Simulation summary

Task: estimate the GGA-PBE result for Ca2MnAlO5 (space group Ima2, #46).
Answer: magnetic moment 0.00 μB per atom

Task: estimate the r²SCAN result for LiBeBN2 (space group I-4m2, #119).
Answer: density 1.93 g/cm³ and cohesive energy 5.18 eV/atom

Task: estimate the HSE result for Sr2TaO3(BO3) (space group P21/m, #11).
Answer: calculated least direct gap 5.11 eV

Q: What does HSE give for Tl2Zr5Se8Br6 (space group P-3, #147)?
A: The calculated band gap is 1.10 eV.

Q: What does r²SCAN give for Ti2Fe2GeAs (space group Pmc21)?
A: The spin polarisation of a current along its best direction is 15 %, the largest altermagnetic splitting is 0.44 eV, the mean altermagnetic splitting is 0.075 eV and the lead of the best altermagnetic order over the best other is 15.0 meV per magnetic atom.

Task: estimate the r²SCAN result for Fe2CuSi (space group F-43m, #216).
Answer: largest atomic moment 2.74 μB, magnetisation 0.00 T, size of the spin polarisation at Fermi level 0.0 % and lead of parallel spins over the best other order -23 meV per magnetic atom

Q: What does HSE give for CsAg2P (space group I41/amd, #141)?
A: The volume is 34.4 Å³ per atom.

Q: What does GGA-PBEsol give for CsRbGeF6 (space group P3m1, #156)?
A: The share of the other modes' expansion at 300 K that stiffening modes cancel, by PBEsol is 2 %.